First-principles data

(100)-oriented silicon with 16.9 × 10¹⁴ fluorine atoms/cm² added to its bare p(2×2) asymmetric-dimer surface, one impact of a neutral 25 eV Ar atom, along the surface normal, aiming point 0.1 Å from the uppermost Si atom, trajectory missing F 0.7 Å above the top by 1.43 Å and F 0.7 Å above the top by 1.53 Å, 0 K slab, depth d > 0 below the host's highest atom, d < 0 above it
functional: r2SCAN molecular dynamics
remark: the total energy wasn't well conserved; one trajectory, not a mean
kinetic energy of the slab (at 81.4 fs): 8.36 eV
kinetic energy of the slab (at 111.3 fs): 7.81 eV
kinetic energy of the slab (at 152.5 fs): 7.86 eV
kinetic energy of the slab (at 527.3 fs): 5.05 eV